DFT results

| Compound | Space group | Case | Functional | Remark | Result |
|---|---|---|---|---|---|
| hexagonal ZnYSi | P63/mmc | - | r²SCAN | - | bulk modulus 93 GPa |
| cubic Cu2LiGe | Fm-3m | - | isotropic Eliashberg theory in r2SCAN | - | superconducting temperature by isotropic Eliashberg theory 0.1 K |
| ZnGaON | P3m1 | (10-10) surface | r²SCAN | may be polar | surface energy 1.82 J/m² |
| Ir4Si5 | P21/m | (100) surface | r²SCAN | - | surface energy 2.06 J/m² |